First-principles data

Compound, System, Method, Remark, Energy of the heaped or upright form less the flat-lying form [eV]
Al_5 cluster on graphene, non-reacted adsorption configuration, rev-vdW-DF2, "the same calculation in r2SCAN+rVV10 missed its lab check; a larger cell may hold a lower, longer shape", -0.03
Rh_4 cluster on uncovered β-Si3N4(0001), non-reacted adsorption configuration, r²SCAN+rVV10, "this method missed its lab check; the surface is metastable, as it has a lower form", 0.89
Co_6 on the (101) surface of α-cristobalite SiO2 bearing 4.9 F atoms per nm², non-reacted adsorption configuration, r²SCAN+rVV10, this method missed its lab check, -2.00
5-atom Co cluster on the Ir(111) surface, non-reacted adsorption configuration, r²SCAN+rVV10, this method missed its lab check, 0.93
Ir_5 on clean RuAl(110), non-reacted adsorption configuration, RPBE, "the same calculation in r2SCAN+rVV10 missed its lab check; a larger cell may hold a lower, longer shape", 0.86
"a 2-atom Ru cluster on a free monolayer of MoS2, with one top S in 16 missing", unreacted with the surface, r²SCAN+rVV10, "this method missed its lab check; only one of the forms has an atom in the vacancy; the heaped form may be barely stable, or a saddle", 3.11
"a 4-atom Ni cluster on bare WC(0001), ending in W", unreacted with the surface, r²SCAN+rVV10, this method missed its lab check, 1.59
cluster of 2 rhodium atoms on the (0001) face of α-Al2O3 fluorinated with 15.3 bridging fluorine atoms per square nanometer, non-reacted adsorption configuration, PBEsol, the same calculation in r2SCAN+rVV10 missed its lab check; the flat form isn't level, -0.05
4-atom Ir nanocluster on a single-layer 1T-PtSe2 nanosheet, non-reacted adsorption configuration, PBEsol, the same calculation in r2SCAN+rVV10 missed its lab check; a much lower form may have been missed; rests on an intact structure that is metastable against reacting with the surface, -1.11
4-atom W cluster on the Al(111) surface, non-reacted adsorption configuration, r²SCAN+rVV10, this method missed its lab check; rests on an intact structure that is metastable against reacting with the surface, 1.04
Mg_4 cluster on 1L-WSe2, non-reacted adsorption configuration, HSE06+D3(BJ)//r²SCAN+rVV10, the same calculation in r2SCAN+rVV10 missed its lab check, 0.13
Al_3/h-BN monolayer, non-reacted adsorption configuration, rev-vdW-DF2, the same calculation in r2SCAN+rVV10 missed its lab check, -0.05
Ag_6 cluster on 1L-WS2, non-reacted adsorption configuration, PBEsol, the same calculation in r2SCAN+rVV10 missed its lab check; the flat form isn't level, -0.25
a 4-atom Ru cluster on bare RuO2(110), unreacted with the surface, PBEsol, the same calculation in r2SCAN+rVV10 missed its lab check; the slab's magnetism may be an artefact, 0.62
"4-atom Ti cluster on CH3-terminated Si(111), with one CH3 per top-layer Si atom", non-reacted adsorption configuration, PBEsol, "the same calculation in r2SCAN+rVV10 missed its lab check; a much lower form may have been missed; rests on an intact structure that is metastable against reacting with the surface; the flat form may be barely stable, or a saddle", -2.89
Sb_6 on clean GaN(10-10), non-reacted adsorption configuration, PBEsol, "the same calculation in r2SCAN+rVV10 missed its lab check; a larger cell may hold a lower, longer shape; the flat form isn't level", -0.58
"4-atom Al cluster on Ru(0001), with a full layer of H in fcc hollows", non-reacted adsorption configuration, RPBE, "the same calculation in r2SCAN+rVV10 missed its lab check; a larger cell may hold a lower, longer shape; rests on an intact structure that is metastable against reacting with the surface", 0.16
"a 3-atom Ru cluster on TiN(111), with a full layer of O in the places of the next N", unreacted with the surface, RPBE, the same calculation in r2SCAN+rVV10 missed its lab check; its magnetic state differs between methods; an idealized termination, -0.32
3-atom W nanocluster on a single-layer 1T-HfS2 nanosheet, non-reacted adsorption configuration, PBEsol, the same calculation in r2SCAN+rVV10 missed its lab check; rests on an intact structure that is metastable against reacting with the surface, -0.34
Ru_3 on clean TaC(100), non-reacted adsorption configuration, RPBE, the same calculation in r2SCAN+rVV10 missed its lab check, 1.65
Co4/Co(0001), non-reacted adsorption configuration, r²SCAN+rVV10, this method missed its lab check, 1.13
a 6-atom Ir cluster on bare MgO(100), unreacted with the surface, r²SCAN+rVV10, this method missed its lab check; the program warned about an electronic state, -2.09
a 5-atom Cu cluster on bare monoclinic ZrO2(-111), unreacted with the surface, r²SCAN+rVV10, this method missed its lab check, 0.58
"Ru_4 on tetragonal W2N (β-Mo2N type), clean (001) surface", non-reacted adsorption configuration, RPBE, "the same calculation in r2SCAN+rVV10 missed its lab check; rests on an intact structure that is metastable against reacting with the surface; the surface is metastable, as it has a lower form", 0.65
Ru_4 on bare wz-ZnO(10-10), non-reacted adsorption configuration, r²SCAN+rVV10, this method missed its lab check; its magnetic state differs between methods, 0.13
"a 4-atom Au cluster on bare cubic TaN(100), distorted", unreacted with the surface, PBEsol, "the same calculation in r2SCAN+rVV10 missed its lab check; the thin slab's layers came apart, and that gain counts as binding; a larger cell may hold a lower, longer shape; a soft, vacancy-free slab, unlike the real crystal", 0.53
a 3-atom Ir cluster on Pt(111), unreacted with the surface, r²SCAN+rVV10, this method missed its lab check; the program warned about an electronic state, 1.12
supported Co_6 cluster on bare m-HfO2(-111), non-reacted adsorption configuration, r²SCAN+rVV10, this method missed its lab check; the flat form isn't level, -0.01
3-atom In cluster on the Mo(110) surface, non-reacted adsorption configuration, RPBE, the same calculation in r2SCAN+rVV10 missed its lab check, 1.02
a 3-atom Al cluster on W(110), unreacted with the surface, r²SCAN+rVV10, this method missed its lab check, 2.10
Ru_5 on clean NiAl(110), non-reacted adsorption configuration, RPBE, the same calculation in r2SCAN+rVV10 missed its lab check; its magnetic state differs between methods, 0.93
a 5-atom Cu cluster on bare rutile TiO2(110), unreacted with the surface, r²SCAN+rVV10, this method missed its lab check; depends on the slab's thickness, 0.68